| Formula | Symmetry | Case | measured | Theory | Result |
|---|---|---|---|---|---|
| D022 niobium trialuminide | I4/mmm | Bi-on-Nb substitution, 1 of 9 replaced | - | r2SCAN | a 3.882 Å; c 8.643 Å; average of the 12 shortest interatomic distances from the doping site 2.958 Å; relative variation of the volume per atom 3.271 % |
| TiAu2 | I4/mmm | - | a = 3.419, c = 8.514 Å (C11b) | r2SCAN | a 3.433 Å; c 8.586 Å; volumetric mass density 14.50 g/cm3; average nearest-neighbor distance ⟨dNN⟩ 2.808 Å; shortest interatomic contact 2.808 Å |